Simulation summary

At the GGA-PBEsol level, the band of the bend of OH bonded to Si (mixed with the Si-O stretch of OH bonded to Si; motion of the slab's own bonds; the 4th highest in wavenumber of 6 such; one mode per cell) at the reacting site before the step Si-O-H* + HfCl4 → Si-O-HfCl3* + HCl (earlier: SiCl4 binds at O-H and loses Cl as HCl, then H2O replaces the grafted group's Cl with OH, releasing HCl (three times)) on (101) surface of α-cristobalite SiO$_{2}$ with 4.9 Q³ silanols/nm² (in-plane cell area of 1.6 nm²) (remark: not checked against measurements) shows an IR intensity per cell with the field normal to the surface of 0.3 km/mol.